DFT results

## gas-phase dissociation MoCp(allyl) → Mo(allyl) + Cp
r²SCAN-D4//ωB97X-D3(BJ) results
remark: not checked against measurements; a ground state's spin is unsure
BDE at 0 K: 3.94 eV

## removal of one oxygen atom from an isolated HfOF2 molecule to leave HfF2
CCSD(T)//ωB97X-D3(BJ) results
remark: not checked against measurements; the spin-orbit correction may lower a closed shell slightly too much
BDE at 0 K: 6.74 eV

## gas-phase dissociation HfCp2F2 → HfCpF2 + Cp
PBE0-D3(BJ)//ωB97X-D3(BJ) results
remark: not checked against measurements
BDE at 0 K: 3.87 eV

## gas-phase dissociation AsMe2(iPr) → AsMe(iPr) + CH3
CCSD(T)//ωB97X-D3(BJ) results
remark: not checked against measurements
BDE at 0 K: 2.78 eV

## the gas-phase dissociation Cu(CO)2 → Cu(CO) + CO
B2GP-PLYP-D3(BJ)//ωB97X-D3(BJ) results
remark: not checked against measurements
BDE at 0 K: 1.24 eV

## gas-phase dissociation CH2=CMeCOOMe → CH3C(CH2)CO2 + CH3, parent molecule: methyl methacrylate
CCSD(T)//ωB97X-D3(BJ) results
remark: not checked against measurements
BDE at 0 K: 3.73 eV

## gas-phase dissociation ZrCpF3 → ZrF3 + Cp
ωB97M-V//ωB97X-D3(BJ) results
remark: not checked against measurements
BDE at 0 K: 4.19 eV

## the gas-phase dissociation InCl2(dmp) → InCl(dmp) + Cl, dmp: 3-dimethylaminopropyl
r²SCAN-D4//ωB97X-D3(BJ) results
remark: not checked against measurements
BDE at 0 K: 4.14 eV

## removal of one hydrogen atom from an isolated BH2(OH) molecule to leave BH(OH)
CCSD(T)//ωB97X-D3(BJ) results
remark: not checked against measurements
BDE at 0 K: 4.42 eV

## removal of one chlorine atom from an isolated WO2Cl2 molecule to leave WO2Cl
ωB97M-V//ωB97X-D3(BJ) results
remark: not checked against measurements
BDE at 0 K: 4.54 eV

## gas-phase dissociation SnH3(iPr) → SnH2(iPr) + H
B2GP-PLYP-D3(BJ)//ωB97X-D3(BJ) results
remark: not checked against measurements
BDE at 0 K: 3.13 eV

## gas-phase dissociation AsEt2 → AsEt + C2H5
r²SCAN-D4//ωB97X-D3(BJ) results
remark: not checked against measurements
BDE at 0 K: 2.26 eV